Crystal	Case	Theory	Remark	Result
baddeleyite-type HfO<sub>2</sub>	Zr<sub>Hf</sub>, overall spin moment 0 μB when the defect charge is 0, 1 μB when it is -1	DFT-r2SCAN	one charge would lose its carrier to a band; from an extrapolated curve; such values missed their lab check	Franck–Condon relaxation energy in charge state -1 after a vertical transition from charge state 0 0.48 eV; HR factor, q = -1, starting at the q = 0 geometry 12
α-quartz SiO<sub>2</sub>	Au<sub>i</sub>, overall spin moment 0 μB when the defect charge is +1, 1 μB when it is 0	DD-r2SCAN	one charge is never the lowest (negative U); such values missed their lab check	Franck–Condon relaxation energy in charge state +1 after a vertical transition from charge state 0 1.78 eV; HR factor, q = +1, starting at the q = 0 geometry 85; effective phonon energy ħΩ in charge state +1, along the +1/0 configuration coordinate 18 meV; Franck–Condon relaxation energy in charge state 0 after a vertical transition from charge state +1 2.10 eV; HR factor, q = 0, starting at the q = +1 geometry 120; effective phonon energy ħΩ in charge state 0, along the +1/0 configuration coordinate 15 meV
monoclinic ZrO<sub>2</sub>	Rh<sub>Zr</sub>, overall spin moment 1 μB when the defect charge is 0, 0 μB when it is -1	DFT-HSE06	such values missed their lab check	Franck–Condon relaxation energy in charge state 0 after a vertical transition from charge state -1 0.79 eV; HR factor, q = 0, starting at the q = -1 geometry 13; effective phonon energy ħΩ in charge state 0, along the 0/-1 configuration coordinate 51 meV; Franck–Condon relaxation energy in charge state -1 after a vertical transition from charge state 0 0.85 eV; HR factor, q = -1, starting at the q = 0 geometry 14; effective phonon energy ħΩ in charge state -1, along the 0/-1 configuration coordinate 52 meV
β-Si<sub>3</sub>N<sub>4</sub>	O<sub>i</sub>-H<sub>i</sub>, spin-polarized, total moment 1 μB at charge state 0 and 0 μB at charge state -1, not the lowest-energy structure but a metastable one at charge state 0	HISS	one charge is never the lowest (negative U); such values missed their lab check	Franck–Condon relaxation energy in charge state 0 after a vertical transition from charge state -1 1.49 eV; HR factor, q = 0, starting at the q = -1 geometry 31; effective phonon energy ħΩ in charge state 0, along the 0/-1 configuration coordinate 44 meV; Franck–Condon relaxation energy in charge state -1 after a vertical transition from charge state 0 1.52 eV; HR factor, q = -1, starting at the q = 0 geometry 31; effective phonon energy ħΩ in charge state -1, along the 0/-1 configuration coordinate 45 meV